r²SCAN+rVV10 gives the band of the antisymmetric Si-O stretch of O bonded to two Si (one mode per cell) at the reacting site before the step O-SiMe3* + [AlMe2(OiPr)]2 → O-Al2Me3(OiPr)2* + SiMe4 (earlier: SiMe3(NMe2) binds at O-H and loses NMe2 as HNMe2) on Q³ α-cristobalite SiO2(101) surface (4.9 SiOH nm⁻²) (simulation cell of 1.6 nm²) a mean length of the stretching bonds of 1.626 Å and a Cartesian force constant between the bond's two atoms (along the bond) of 25.6 eV/Å².